First-principles data

Calculations on NaZnP (No. 129) with HSE06 yield a computed band-gap energy of 1.8 eV.
With r2SCAN, we obtain for ScTi3S6 (No. 36) a mass density of 3.32 g/cm³, an energy relative to the most stable decomposition products of 18 meV/atom and a cohesive energy of 5.34 eV atom⁻¹.
With r²SCAN+rVV10, we obtain for RhO(OH) (No. 31) an average volume per atom of 8 Å3/atom.
Calculations on Rb2Fe4O7 (No. 162) with r2SCAN yield a largest atom-resolved magnetic moment of 3.86 μ_B, a volume magnetization μ0M of 0.00 T and a magnetic energy difference ΔE = E_other − EFM (lowest-energy other order) of -377 meV per magnetic atom.